- 2H-YCuO2 (space group P63/mmc), (11-20) surface, 5.3 Å film: r²SCAN E_vac − E_VBM 3.68 eV
- CrNa2KO4 (space group I-42m, No. 121), (100) facet, 11.5 Å film: r²SCAN E_vac − E_VBM 3.95 eV
- NbInO3, neutral niobium vacancy (V_Nb) in a sheet, 30-atom cell: PBEsol E_vac − E_VBM 5.47 eV
- Mg3S2Se (space group Cc, No. 9), (010) facet, 12.2 Å film: SCAN+rVV10 E_vac − E_VBM 6.58 eV
- PtHf3S8, neutral antisite platinum on the hafnium sublattice (Pt_Hf) (site 1 of 2) in a sheet, 36-atom cell: r²SCAN E_vac − E_VBM 6.58 eV
- AlZnAsS (space group R3m, No. 160), (11-20) facet, 7.8 Å film: r²SCAN+rVV10 E_vac − E_VBM 5.96 eV
- ZnAlPS, (11-20) film, about 13 Å thick (on the ordered crystal's own axes), with As for the outermost P: optB86b-vdW E_vac − E_VBM 5.89 eV
- ordered Sn0.5Ge0.25Si0.25 (space group P-3m1, No. 164), (10-10) facet, 3.7 Å film, hydrogen-capped: PBEsol E_vac − E_VBM 4.32 eV